First-principles data

| compound | space group | case | method | remark | result |
|---|---|---|---|---|---|
| amorphous Al3O3N | - | one Ar atom, at one cell's bottleneck, in a ring of 5 Al, 1 N and 4 O atoms, centred 0.71 Å from the nearest atom of the undisturbed glass, closest contact Ar to Al 2.36 Å, at the transition state | r2SCAN+rVV10 | a learned potential made the glass; bonds of the glass change; one of the path's saddles is unconfirmed, so the barrier may be too low | net charge on the Ar atom by Bader partitioning -0.08 e; max. glass-atom displacement 2.04 Å; strain energy of the glass network 3.00 eV |
| borosilicate glass with a 4:15 molar ratio of boron to silicon (model composition Si30B8O72) | - | one Ar atom, transition state with closest guest–host pair Ar···O at 2.73 Å, in one cell's bottleneck, bounded by a ring of 8 Si plus 8 O and centred 2.04 Å from the nearest atom of the glass without the guest | r2SCAN+rVV10 | the glass is a bond-switching model | net charge on the Ar atom by Bader partitioning 0.00 e; max. glass-atom displacement 0.78 Å; strain energy of the glass network 0.54 eV |
| amorphous Si:H at 10 at.% H concentration (cell composition H12Si108) | - | one Ar atom, lowest-energy interstitial site of one cell, centre 2.57 Å from the nearest pristine host atom, shortest contact with the host Ar···H 2.65 Å, static configuration | r2SCAN+rVV10 | a learned potential made the glass | net charge on the Ar atom by Bader partitioning -0.03 e; max. glass-atom displacement 0.09 Å; strain energy of the glass network 0.01 eV |
| amorphous TiO2 | - | one Ar atom, at one cell's lowest site, centred 2.5 Å from the nearest atom of the undisturbed glass, closest contact Ar to O 2.78 Å, at rest | r2SCAN+rVV10 | a learned potential made the glass | net charge on the Ar atom by Bader partitioning -0.01 e; max. glass-atom displacement 0.29 Å; strain energy of the glass network 0.20 eV |
| bridged organosilica glass (SiCOH) with 25% CH2 and 75% O bridges (simulated as Si32C16O48H32) | - | one Ar atom, lowest-energy interstitial site of one cell, centre 2.75 Å from the nearest pristine host atom, shortest contact with the host Ar···H 2.85 Å, static configuration | r2SCAN+rVV10 | the glass is a bond-switching model | net charge on the Ar atom by Bader partitioning 0.00 e; max. glass-atom displacement 0.13 Å; strain energy of the glass network 0.00 eV |
| hydrogenated amorphous carbon (a-C:H) with 36% H (modelled as C96H54) | - | one Ar atom, at one cell's lowest site, centred 2.88 Å from the nearest atom of the undisturbed glass, closest contact Ar to H 2.89 Å, at rest | r2SCAN+rVV10 | the glass is a bond-switching model | net charge on the Ar atom by Bader partitioning -0.01 e; max. glass-atom displacement 0.01 Å; strain energy of the glass network 0.00 eV |
| non-crystalline Si3N4 | - | one Ar atom, migration bottleneck of one amorphous cell, 5 Si and 5 N in the ring, nearest atom of the unperturbed glass 2.03 Å from the centre, shortest contact Ar···Si = 2.40 Å, at the saddle point | r2SCAN+rVV10 | a learned potential made the glass; bonds of the glass change | net charge on the Ar atom by Bader partitioning -0.12 e; max. glass-atom displacement 0.65 Å; strain energy of the glass network 2.66 eV |
| amorphous SiO2 with one OH group to six Si (modelled as Si36O75H6) | - | one Ar atom, at one cell's bottleneck, in a ring of 10 Si and 10 O atoms, centred 0.64 Å from the nearest atom of the undisturbed glass, closest contact Ar to H 2.32 Å, at the transition state | r2SCAN+rVV10 | the glass is a bond-switching model | net charge on the Ar atom by Bader partitioning 0.00 e; max. glass-atom displacement 1.86 Å; strain energy of the glass network 1.36 eV |
| sp²-bonded amorphous BN | - | one Ar atom, lowest-energy interstitial site of one cell, centre 3.05 Å from the nearest pristine host atom, shortest contact with the host Ar···B 3.09 Å, static configuration | r2SCAN+rVV10 | the glass is a bond-switching model | net charge on the Ar atom by Bader partitioning -0.02 e; max. glass-atom displacement 0.05 Å; strain energy of the glass network 0.01 eV |
| non-crystalline GeS2 | - | one Ar atom, lowest-energy interstitial site of one cell, centre 3.58 Å from the nearest pristine host atom, shortest contact with the host Ar···S 3.61 Å, static configuration | r2SCAN+rVV10 | a learned potential made the glass | net charge on the Ar atom by Bader partitioning -0.01 e; max. glass-atom displacement 0.06 Å; strain energy of the glass network 0.00 eV |
| non-crystalline HfSiO4 | - | one Ar atom, lowest-energy interstitial site of one cell, centre 2.76 Å from the nearest pristine host atom, shortest contact with the host Ar···O 2.81 Å, static configuration | r2SCAN+rVV10 | a learned potential made the glass | net charge on the Ar atom by Bader partitioning 0.00 e; max. glass-atom displacement 0.10 Å; strain energy of the glass network 0.05 eV |
| hydrogenated amorphous SiCN with 21 atomic percent hydrogen (simulated as Si46N32C26H28) | - | one Ar atom, lowest-energy interstitial site of one cell, centre 2.52 Å from the nearest pristine host atom, shortest contact with the host Ar···H 2.58 Å, static configuration | r2SCAN+rVV10 | the glass is a bond-switching model | net charge on the Ar atom by Bader partitioning -0.02 e; max. glass-atom displacement 0.08 Å; strain energy of the glass network 0.01 eV |
| amorphous SiOCN with 11% H (modelled as Si40O40N18C10H14) | - | one Ar atom, at one cell's bottleneck, in a ring of 9 Si, 2 C, 4 N and 3 O atoms, centred 1.92 Å from the nearest atom of the undisturbed glass, closest contact Ar to H 2.41 Å, at the transition state | r2SCAN+rVV10 | the glass is a bond-switching model | net charge on the Ar atom by Bader partitioning -0.02 e; max. glass-atom displacement 1.29 Å; strain energy of the glass network 0.49 eV |
| phosphosilicate glass (PSG) with P:Si = 1:8 (Si32P4O74 model) | - | one Ar atom, lowest-energy interstitial site of one cell, centre 2.88 Å from the nearest pristine host atom, shortest contact with the host Ar···O 2.95 Å, static configuration | r2SCAN+rVV10 | the glass is a bond-switching model | net charge on the Ar atom by Bader partitioning 0.00 e; max. glass-atom displacement 0.15 Å; strain energy of the glass network 0.04 eV |
| non-crystalline HfO2 | - | one Ar atom, lowest-energy interstitial site of one cell, centre 0.94 Å from the nearest pristine host atom, shortest contact with the host Ar···O 2.66 Å, static configuration | r2SCAN+rVV10 | a learned potential made the glass; bonds of the glass change | net charge on the Ar atom by Bader partitioning -0.02 e; max. glass-atom displacement 2.74 Å; strain energy of the glass network 1.73 eV; strain energy still stored in the matrix after removal of the gas species 0.52 eV |
| non-crystalline AlN | - | one Ar atom, migration bottleneck of one amorphous cell, 5 Al and 5 N in the ring, nearest atom of the unperturbed glass 1.44 Å from the centre, shortest contact Ar···Al = 2.21 Å, at the saddle point | r2SCAN+rVV10 | a learned potential made the glass; bonds of the glass change; a lower path may be missing | net charge on the Ar atom by Bader partitioning -0.20 e; max. glass-atom displacement 1.59 Å; strain energy of the glass network 5.05 eV |
| non-crystalline ZrO2 | - | one Ar atom, lowest-energy interstitial site of one cell, centre 1.65 Å from the nearest pristine host atom, shortest contact with the host Ar···O 2.69 Å, static configuration | r2SCAN+rVV10 | a learned potential made the glass; bonds of the glass change | net charge on the Ar atom by Bader partitioning -0.04 e; max. glass-atom displacement 1.46 Å; strain energy of the glass network 1.11 eV; strain energy still stored in the matrix after removal of the gas species 0.16 eV |
| amorphous SiO2 | - | one Ar atom, at one cell's bottleneck, in a ring of 9 Si and 9 O atoms, centred 2.18 Å from the nearest atom of the undisturbed glass, closest contact Ar to O 2.61 Å, at the transition state | r2SCAN+rVV10 | a learned potential made the glass | net charge on the Ar atom by Bader partitioning 0.00 e; max. glass-atom displacement 0.47 Å; strain energy of the glass network 0.56 eV |
| TiN (titanium nitride) | Fm-3m, #225 | argon trapped by the titanium vacancy, 6 N and 12 Ti around the argon atom | r2SCAN | - | QTAIM atomic charge q(Ar) -0.17 e; volume of the Ar atom's Bader basin 13.5 Å^3 |
| non-crystalline Nb2O5 | - | one Ar atom, lowest-energy interstitial site of one cell, centre 2.72 Å from the nearest pristine host atom, shortest contact with the host Ar···O 2.87 Å, static configuration | r2SCAN+rVV10 | a learned potential made the glass | net charge on the Ar atom by Bader partitioning -0.01 e; max. glass-atom displacement 0.24 Å; strain energy of the glass network 0.10 eV |